First-principles data

According to rev-vdW-DF2, N₂H₄* → NH₂NH* + H* on the Mo/N-terminated β-Mo₂N(001) surface has a N-H bond length in the transition state (breaking bond) of 1.45 Å, an abs(ν_imag) at the TS, rigid slab of 1289 cm-1, a Q_ads^TS (Bader, net) of -0.39 e and a ZPE correction to Ea,fwd of -0.23 eV.
At the rev-vdW-DF2 level, the reaction Ta((CH3)3CN)(N(CH3)2)3(NH)* → Ta((CH3)3CN)(HN(CH3)2)(N(CH3)2)2N* on N-terminated ε-TaN(10-11) shows a N-H bond length in the transition state (breaking bond) of 1.21 Å, a TS N···H distance (bond formation) of 1.38 Å, an abs(ν_imag) at the TS, rigid slab of 1052 cm-1, a Q_ads^TS (Bader, net) of -1.12 e and a ZPE correction to Ea,fwd of -0.08 eV.
At the rev-vdW-DF2 level, the reaction Ti(NH)I3* → Ti(HI)NI2* on N/Ti-terminated TiN(100) shows a N-H bond length in the transition state (breaking bond) of 2.25 Å, a TS I···H distance (bond formation) of 1.66 Å, an abs(ν_imag) at the TS, rigid slab of 444 cm-1, a Q_ads^TS (Bader, net) of -0.74 e and a ZPE correction to Ea,fwd of -0.13 eV.
At the rev-vdW-DF2 level, the reaction NHNH* → NHN* + H* on Mo(110) shows a N-H bond length in the transition state (breaking bond) of 1.43 Å, an abs(ν_imag) at the TS, rigid slab of 1324 cm-1, a Q_ads^TS (Bader, net) of -1.19 e and a ZPE correction to Ea,fwd of -0.20 eV.